We ran PBEsol on alpha-SnS (Pnma) (at 1.5 GPa) (remark: without LO-TO splitting) and found that its top optical phonon is 279 cm-1.

When SrGaB₂O₆ (R3̄) (-0.5% isotropic strain within the (0001) plane) is calculated with PET-OMat-S (machine-learned potential) (remark: without LO-TO splitting), the top optical phonon is 1181 cm-1.